Simulation summary

zinc-blende ZnSe (F-43m), interstitial Mo / r2SCAN with HSE06 band edges (remark: a lower state may be missing; less sure for a partly filled d or f shell; the host's gap may be too narrow) / transition level above valence band (+2/+1) 1.31 eV / transition level below conduction band (+2/+1) 1.11 eV / transition level above valence band (+1/0) 2.06 eV / transition level below conduction band (+1/0) 0.36 eV
cubic SrTiO3 (Pm-3m), B on O's site / HSE06 + a hydrogenic model with r2SCAN's band mass (remark: an unsure finite-size correction; the host's gap is unsure) / transition level above valence band (+5/+4) 3.31 eV / transition level below conduction band (+5/+4) 0.03 eV